Computed values

| Formula | Space group | Functional | Result |
|---|---|---|---|
| hexagonal Ti4InSiN2 | P-6m2, #187 | r2SCAN | intensity reflection coefficient at 450 nm 48 %; intensity reflection coefficient at 550 nm 53 %; intensity reflection coefficient at 633 nm 52 %; intensity reflection coefficient at 650 nm 52 % |
| orthorhombic Cs2LiTlBi2 | Ibam, #72 | r2SCAN+rVV10 | V/N 39 Å³ per atom |